Compound, Symmetry, System, Functional, Remark, Result
α-cristobalite SiO2(101) with 4.9 single silanols per nm², -, "band of the bend of OH bonded to Hf and Si (one mode per cell) at the reacting site before the step O-HfI3* + H → O-HfI2* + HI (earlier: HfI4 binds at O-H and loses I as HI), 1.6 nm² cell", rev-vdW-DF2, such values missed their lab check in r2SCAN+rVV10, vibrational frequency in the harmonic approximation 1136 cm^-1
β-Si3N4(0001) covered with NH2 (6.0 nm⁻²) and NH (6.0 nm⁻²), -, "band of the antisymmetric Si-N stretch of NH bonded to two Si (the lower in wavenumber of 2 such; one mode per cell) at the reacting site after the step N-H* + Si(nPr)Cl3 → N-Si(nPr)Cl2* + HCl, cell area 1.5 nm²", PBEsol, "such values missed their lab check in r2SCAN+rVV10; the product may have lower forms; less sure, as it couples to atoms that were held", vibrational frequency in the harmonic approximation 916 cm^-1
bare Ru(0001), -, "band of the C-O stretch of CO bonded to W (the lower in wavenumber of 2 such; 2 modes per cell) at the reacting site before the step W(CO)5* → W(CO)4* + CO* (earlier: W(CO)6 dissociates at its bond to CO), 1.0 nm² cell", r2SCAN+rVV10, such values missed their lab check in r2SCAN+rVV10, intensity-weighted harmonic frequency ΣI_iω_i/ΣI_i 2047 cm^-1
wurtzite GaN, P63mc, "B on Ga's site next to P on N's site, charge 0, Cs symmetry, local vibrational mode: the 2nd highest of 7", PBEsol at r2SCAN's lattice, may lie within the host's longitudinal optical band, vibrational frequency in the harmonic approximation 749 cm^-1
zinc-blende InP, F-43m, "Si on In's site, charge +1, Td symmetry, local vibrational mode: the 2nd highest of 2 found about its light atoms, 3-fold degenerate, in a phonon gap", PBEsol at r2SCAN's lattice, "its lab check passed, but had no case like this; further local modes may be missing", "harmonic mode frequency ω (64-site supercell, Brillouin zone sampled at one point) 203 cm^-1"